First-principles data

compound  space group  theory  result
Yb₂BaO₄  Pnma  r2SCAN shifted to the HSE06 gap  refractive index na at 589 nm 1.87; n (E ∥ b, λ = 589 nm) 1.90; c-axis refractive index at 589 nm 1.88
Au₃CuTi₄  P4mm  r²SCAN  real permittivity ε′ at 633 nm 5.1; absorptive part ε2 of the complex permittivity for 633 nm light 29